* hexagonal lithium iodate, (0001) biaxial strain, ε = -0.8%: DFT-PBEsol energy relative to the unstrained structure 0.898 meV atom⁻¹, mean in-plane stress σ∥ (positive = tensile) -1.046 GPa
* monoclinic WSSe in C2/m, #12: optPBE-vdW lowest Γ-point phonon frequency excluding acoustic modes (imaginary reported as negative) -192.8 cm⁻¹
* trigonal dititanium carbide (Ti2C) in P-3m1, #164: mBEEF mean atomic volume 13 Å³/atom
* orthorhombic InAuSb2 in Pmm2, #25: mBEEF (remark: doubtful: the cells may differ in a second way, such as a distortion that only some of them made, so their differences needn't come from the stated change) formation energy per atom 0.0 eV per atom
* Zn3SiGe2P6 in C2: DFT-r2SCAN formation energy per atom -0.3 eV per atom
* hexagonal ordered GaTe0.5Se0.5 in P-6m2, #187: r²SCAN+D4 mean atomic volume 28 Å³/atom
* orthorhombic PdCuS2 in Pmna, #53: DFT (LDA) (remark: doubtful: it includes the strain energy of another functional's geometry) formation energy per atom -0.4 eV per atom
* tetragonal HfCo2Ag in P4/mmm, #123: rVV10 magnetic moment 0.2 μB per atom
* MgZn2O3 in I4/mmm, +0.75% biaxial strain in the (001) plane: WC energy relative to the unstrained structure 0.941 meV atom⁻¹, mean in-plane stress σ∥ (positive = tensile) 2.146 GPa
* cubic Sr2MnTeO6 in Fm-3m, #225: HSE12 (remark: not the ground state) theoretical electronic band gap 2.9 eV
* triclinic Bi3SbS4Br4 in P1, #1: r²SCAN+D3(BJ) (remark: without LO-TO splitting) ω_max(Γ) 322 cm⁻¹
* trigonal HfAs2O6F2 in P-3m1, #164, at the lattice parameters of HfP2O6F2: HSE06+D3 (remark: doubtful: two programs disagree under rVV10; without LO-TO splitting) ω_max(Γ) 1134 cm⁻¹